DFT results

## Ge2TeSe4S2 (No. 5), in the Sn2TeSe4S2 lattice
DFT-LDA results
remark: doubtful: the gap is so narrow that the bands may be crossed or inverted
calculated direct band gap: 0.768 eV

## GaAlBN3 (No. 44)
HSE06 hybrid DFT results
calculated direct band gap: 4.689 eV

## BaIrSiO6 (P312)
HSE06 hybrid DFT results
remark: without LO-TO splitting
maximum zone-center phonon frequency (no LO-TO splitting): 780 cm⁻¹

## HfGeO4 (No. 47)
DFT (PBEsol) results
formation energy: -2.52 eV per atom

## Sc6AsPS4 (No. 12)
r2SCAN meta-GGA results
formation energy: -2.01 eV per atom

## Y2NiPtC (No. 123)
r2SCAN meta-GGA results
theoretical density: 8.344 g/cm3
mean distance to the closest neighbouring atom: 2.322 angstrom
a-axis lattice constant: 4.955 angstrom
length of lattice vector c: 3.596 angstrom
average Pt-site bond length (8 nearest neighbors): 3.061 angstrom

## MgK2ZnF6 (No. 225)
r2SCAN meta-GGA results
formation energy: -3.20 eV per atom

## AlSBr (Pmn21)
r²SCAN+D3(BJ) results
formation energy: -1.40 eV per atom

## GaNbO4 (No. 30)
optPBE-vdW results
energy per atom referenced to the C2/m structure: 19.92 meV per atom

## MgSnF6 (No. 225)
DFT (PBEsol) results
Poisson's ratio νH in the Hill approximation: 0.291
polycrystalline P-wave velocity: 6.127 km/s
transverse elastic wave velocity in the polycrystal: 3.326 km/s
Debye temperature from elastic constants: 443.9 K

## Zr4AlGe (I422)
DFT (PBEsol) results
N(E) within ~0.2 eV of EF: 0.751 states/eV per atom
GH: 70.34 GPa
E_Hill: 175.8 GPa
C11: 176.3 GPa
C12: 82.56 GPa
C13: 81.76 GPa

## ordered Hf1.5Zr0.5Rh (No. 99)
r2SCAN meta-GGA results
N(E) within ~0.4 eV of EF: 0.728 states/eV per atom

## Ni5GeAs (No. 123)
DFT (PBEsol) results
remark: without LO-TO splitting
maximum zone-center phonon frequency (no LO-TO splitting): 309 cm⁻¹

## LiInRuH6 (P312)
SevenNet-0+D3(BJ) (machine-learned potential) results
remark: without LO-TO splitting
maximum zone-center phonon frequency (no LO-TO splitting): 1771 cm⁻¹

## CaZn3SeTe3 (No. 160)
r²SCAN+D4 results
average high-frequency dielectric constant: 6.539
direction-averaged n(0): 2.557

## Mg4SSeTe2 (No. 8)
r2SCAN meta-GGA results
remark: without LO-TO splitting
maximum zone-center phonon frequency (no LO-TO splitting): 337 cm⁻¹